Computed values

- TiHfCN (R3m): DFT (PBEsol) near-Fermi-level density of states (DOS, window half-width ≈ 0.4 eV) 0.291 states/eV per atom